H2 adsorbed on the Ru(10-15) surface precovered with 14.8 × 10^14 H atoms/cm², 1.35 nm² cell by rev-vdW-DF2 (remark: an adsorbed state may be short-lived; it may split as it lands; the layer has a lower arrangement that the search missed) -> net Bader charge on the adsorbate -0.02 e, work function change on adsorption -0.25 eV, highest harmonic wavenumber of the adsorbate 2532 cm-1
Ir(Me-amd)(CO)2 adsorbed on Ir(111) precovered with 5.6 CO per nm², 1.61 nm² cell, Me-amd: N,N'-dimethylacetamidinate by rev-vdW-DF2 -> net Bader charge on the adsorbate 0.23 e, work function change on adsorption -0.74 eV, highest harmonic wavenumber of the adsorbate 3061 cm-1
C adatom on Mo(110) already carrying 8.9 Cl atoms/nm², 1.12 nm² cell by rev-vdW-DF2 (remark: the surface itself rearranges; the layer rearranges into a higher form than its reference, and a lower one may exist) -> net Bader charge on the adsorbate -1.32 e, work function change on adsorption 0.07 eV, highest harmonic wavenumber of the adsorbate 735 cm-1